{"compound": "the reaction RuF5* → RuF4* + F* on Ru(0001) precovered with 11.8 F per nm²", "system": "1.02 nm² cell", "method": "RPBE//rev-vdW-DF2", "remark": "an adsorbed state may be short-lived; the barrier may be too high, as the path starts above the reactants' lowest state; the reactant is unbound in this method, so this means little", "forward barrier Ea,fwd, referenced to the adsorbed reactant [eV]": 0.49}
{"compound": "ligand dissociation Rh(C2H4)(acac)* → acac* + Rh(C2H4)* on the (100) facet of Rh", "system": "acac: acetylacetonate", "method": "optB88-vdW//rev-vdW-DF2", "remark": "the same calculation in rev-vdW-DF2 missed its lab check", "forward barrier Ea,fwd, referenced to the adsorbed reactant [eV]": 0.46}
{"compound": "reaction MoO2(acac)2* → MoO(acac)2* + O* on Mo(110) precovered with 9.1 O per nm²", "system": "1.75 nm² cell, acac: acetylacetonate", "method": "rev-vdW-DF2", "remark": "this method missed its lab check on clean surfaces' barriers; the saddle is mainly another motion than the bond's breaking", "forward barrier Ea,fwd, referenced to the adsorbed reactant [eV]": 0.46, "TS energy vs. gas-phase reactant [eV]": -4.65}
{"compound": "cleavage of C2H6* into C2H5* and H* on Al/Cu-terminated η2-CuAl(001) (setting with b shortest and a longest)", "method": "rev-vdW-DF2", "remark": "this method missed its lab check", "forward barrier Ea,fwd, referenced to the adsorbed reactant [eV]": 1.32, "TS energy vs. gas-phase reactant [eV]": 1.10}
{"compound": "reaction Co(iPr-dad)2* → Co(CH3CH(CH3)NCHCNCH(CH3)CH3)(iPr-dad)* + H* on Si-terminated CoSi2(111) precovered with 6.1 H per nm²", "system": "1.49 nm² cell, iPr-dad: 1,4-diisopropyl-1,4-diazabutadiene", "method": "r2SCAN+rVV10//rev-vdW-DF2", "remark": "the same calculation in rev-vdW-DF2 missed its lab check on clean surfaces' barriers", "forward barrier Ea,fwd, referenced to the adsorbed reactant [eV]": 1.50, "ΔETS relative to the clean surface (gas-phase reference for both) [eV]": 0.67}
{"compound": "dissociation of adsorbed SiI3CH3 into adsorbed SiI2CH3 and I on Si/Ti-terminated C54 TiSi2(131) (a < b < c setting)", "method": "RPBE//rev-vdW-DF2", "remark": "an adsorbate has partly split; it probably has a faster way to split; further bonds break past the saddle", "forward barrier Ea,fwd, referenced to the adsorbed reactant [eV]": 0.01}
{"compound": "H atom transfer from adsorbed CH2C to the Al-terminated Ni2Al3(10-11) surface, leaving CHC*", "method": "r2SCAN+rVV10//rev-vdW-DF2", "remark": "the same calculation in rev-vdW-DF2 missed its lab check", "forward barrier Ea,fwd, referenced to the adsorbed reactant [eV]": 1.64}
{"compound": "fragmentation of surface-bound Al(N(CH3)2)3Cl into Al(N(CH3)2)2Cl and N(CH3)2 adsorbates on the (110) face of RuAl with a mixed aluminum–ruthenium top layer", "method": "r2SCAN+rVV10//rev-vdW-DF2", "remark": "the same calculation in rev-vdW-DF2 missed its lab check; the slab's lower magnetic state isn't used", "forward barrier Ea,fwd, referenced to the adsorbed reactant [eV]": 0.35}
{"compound": "splitting of surface-bound SiIOCH3 into surface-bound CH3O and SiI on the Si-terminated (210) face of HfSi (b shortest, a longest)", "method": "r2SCAN+rVV10//rev-vdW-DF2", "remark": "the same calculation in rev-vdW-DF2 missed its lab check", "forward barrier Ea,fwd, referenced to the adsorbed reactant [eV]": 0.71}
{"compound": "SiHCl3* → SiHCl2* + Cl* over Si-terminated NiSi2(111) in the presence of 5.2 CH2CHCH2 per nm²", "system": "lateral cell area: 1.15 nm²", "method": "r2SCAN+rVV10//rev-vdW-DF2", "remark": "the same calculation in rev-vdW-DF2 missed its lab check on clean surfaces' barriers; the surface itself rearranges; the layer has a lower arrangement that the search missed; the search may have missed a lower arrangement of the layer; the barrier may be too low, as DFT didn't follow the whole path", "forward barrier Ea,fwd, referenced to the adsorbed reactant [eV]": 2.49, "transition-state energy relative to the separately adsorbed products [eV]": 2.45}
{"compound": "the reaction Mo(CO)5* → Mo(CO)4* + CO* on Mo/N-terminated β-Mo2N(001)", "method": "r2SCAN+rVV10//rev-vdW-DF2", "remark": "the same calculation in rev-vdW-DF2 missed its lab check; only an estimate, as no saddle converged", "forward barrier Ea,fwd, referenced to the adsorbed reactant [eV]": 0.02}
{"compound": "reaction Al(N(CH3)2)I2* → Al(N(CH3)2)I* + I* on Al/Cu-terminated θ-CuAl2(101)", "method": "r2SCAN+rVV10//rev-vdW-DF2", "remark": "the same calculation in rev-vdW-DF2 missed its lab check", "forward barrier Ea,fwd, referenced to the adsorbed reactant [eV]": 0.01, "TS energy vs. gas-phase reactant [eV]": -2.57}
{"compound": "reaction SiH2I2* → SiH2I* + I* on Si-terminated MnP-type RhSi(011) (axes b < a < c) precovered with 4.4 PF3 per nm²", "system": "lateral cell area: 1.58 nm²", "method": "r2SCAN+rVV10//rev-vdW-DF2", "remark": "the same calculation in rev-vdW-DF2 missed its lab check on clean surfaces' barriers", "forward barrier Ea,fwd, referenced to the adsorbed reactant [eV]": 1.10, "transition-state energy relative to the separately adsorbed products [eV]": 1.73, "TS energy vs. gas-phase reactant [eV]": 0.68}
{"compound": "elementary step Hf(NH)F2* → HfNF2* + H* at the Hf/N-terminated (100) surface of HfN", "method": "optB88-vdW//rev-vdW-DF2", "remark": "the same calculation in rev-vdW-DF2 missed its lab check; the barrier may be too low, as DFT didn't follow the whole path", "forward barrier Ea,fwd, referenced to the adsorbed reactant [eV]": 1.05}
{"compound": "the reaction SiH2Cl2* → SiHCl2* + H* on Ni/Si-terminated NiSi(111) precovered with 1.9 Me-amd per nm²", "system": "1.54 nm² cell, Me-amd: N,N'-dimethylacetamidinate", "method": "RPBE//rev-vdW-DF2", "remark": "an adsorbed state may be short-lived; the barrier may be too high, as the path starts above the reactants' lowest state; the layer rearranges into a higher form than its reference, and a lower one may exist; the search may have missed a lower arrangement of the layer; the saddle is mainly another motion than the bond's breaking", "forward barrier Ea,fwd, referenced to the adsorbed reactant [eV]": 0.12}
{"compound": "surface reaction MoO2Br2(a) → MoO2Br(a) + Br(a) on the Si termination of Mo3Si(110) in the presence of 8.9 preadsorbed Si atoms per nm²", "system": "lateral cell area: 1.35 nm²", "method": "r2SCAN+rVV10//rev-vdW-DF2", "remark": "the same calculation in rev-vdW-DF2 missed its lab check on clean surfaces' barriers", "forward barrier Ea,fwd, referenced to the adsorbed reactant [eV]": 0.26, "TS energy vs. gas-phase reactant [eV]": -2.84, "ΔETS relative to the clean surface (gas-phase reference for both) [eV]": 0.21}